Simulation summary

HSE06 gives Se_As–H_i in cubic GaAs (charge +1, spin 1/2, about C3v symmetry, nucleus: Se with 1 H at 1.76 Å and 3 Ga at 2.52 to 2.53 Å, part of the defect and with the most spin) (remark: this charge is never the stable one; the isotropic part lacks core polarization; in a test radical the isotropic part was over 25% off the all-electron value) a ⁷⁷Se isotropic hyperfine constant a_iso of 320 MHz and a ⁷⁷Se anisotropic HFCC A_dip (A∥ = A_iso + 2A_dip) of 203 MHz.